Computed values

harmonic transition-state theory on rev-vdW-DF2 run on decomposition of HCHO* into HCO* and H* over Ru(0001) with MeCp preadsorbed at 1.9 × 10¹⁴ cm⁻², surface cell area 1.59 nm² (remark: this method missed its lab check on clean surfaces' barriers; any barrier to entering the layer is left out) finished: log10 of the reactive sticking probability at 300 °C, assuming no blocking by the layer = 0.0
harmonic transition-state theory on r2SCAN+rVV10//rev-vdW-DF2 run on reaction Ni(iPr-dad)2* → Ni(CH3CH(CH3)NCHCHNC(CH3)CH3)(iPr-dad)* + H* on Al/Ni-terminated NiAl(110) precovered with 8.5 H per nm², 1.64 nm² cell, iPr-dad: 1,4-diisopropyl-1,4-diazabutadiene (remark: the same calculation in rev-vdW-DF2 missed its lab check on clean surfaces' barriers; any barrier to entering the layer is left out; may be too fast, as any rise to the separated fragments isn't counted) finished: log10 of the reactive sticking probability at 300 °C, assuming no blocking by the layer = -1.6
harmonic transition-state theory on r2SCAN+rVV10//rev-vdW-DF2 run on HCHO* → CH2* + O* on Mo(110) precovered with 2.9 (CH3)3CN/nm², surface cell area 1.75 nm² (remark: the same calculation in rev-vdW-DF2 missed its lab check on clean surfaces' barriers; any barrier to entering the layer is left out) finished: log10 of the reactive sticking probability at 300 °C, assuming no blocking by the layer = 0.0
harmonic transition-state theory on RPBE//rev-vdW-DF2 run on the reaction RuCp2* → Ru(Cp)* + (Cp)* on Al-terminated RuAl(100) precovered with 2.5 (Cp) per nm², 1.61 nm² cell (remark: only an estimate, as no saddle converged; may be too fast, as any rise to the separated fragments isn't counted) finished: log10 of the reactive sticking probability at 300 °C, assuming no blocking by the layer = -39.2
harmonic transition-state theory on rev-vdW-DF2 run on SiH3CH3* → CH3* + SiH3* on tetragonal MoSi2(112) (Si-terminated) with 9.7 CO/nm² preadsorbed, surface cell area 1.24 nm² (remark: this method missed its lab check on clean surfaces' barriers; the layer has a lower arrangement that the search missed; the barrier may be too high, as the path starts above the reactants' lowest state; the surface itself rearranges; counts from the reactant's rearranged layer; the top may be too high, as its layer is in a higher form than the reactant's; may include a further rebuilding of the surface; only an estimate, as no saddle converged) finished: log10 of the reactive sticking probability at 300 °C, assuming no blocking by the layer = -23.3
harmonic transition-state theory on RPBE//rev-vdW-DF2 run on the reaction Co(tmeda)Cl2* → Co(CH3N(CH2)CH2CH2N(CH3)CH3)Cl2* + H* on Si-terminated CoSi2(111) precovered with 5.4 CH3 per nm², 1.49 nm² cell, tmeda: tetramethylethylenediamine (remark: the surface itself rearranges; any barrier to entering the layer is left out; may be too fast, as any rise to the separated fragments isn't counted) finished: log10 of the reactive sticking probability at 300 °C, assuming no blocking by the layer = -20.6
harmonic transition-state theory on r2SCAN+rVV10//rev-vdW-DF2 run on the reaction IrCp(CO)2* → Ir(cyclo[CCHCHCHCH])(CO)2* + H* on Ir(111) precovered with 5.6 CO per nm², 1.61 nm² cell (remark: the same calculation in rev-vdW-DF2 missed its lab check on clean surfaces' barriers; may be too fast, as any rise to the separated fragments isn't counted) finished: log10 of the reactive sticking probability at 300 °C, assuming no blocking by the layer = 0.0
harmonic transition-state theory on optB88-vdW//rev-vdW-DF2 run on bond scission in Al(CH3)2Cl* to give Al(CH3)Cl* and CH3* on Al-terminated Al3Ta(110) with a pre-existing Ta adlayer of 17.9 atoms per nm², surface cell area 1.4 nm² (remark: the same calculation in rev-vdW-DF2 missed its lab check on clean surfaces' barriers; no saddle, as the path falls straight to the products; may be too fast, as any rise to the separated fragments isn't counted; further bonds break past the saddle) finished: common logarithm of the reaction probability per molecule striking the surface from the gas at 300 °C = 0.0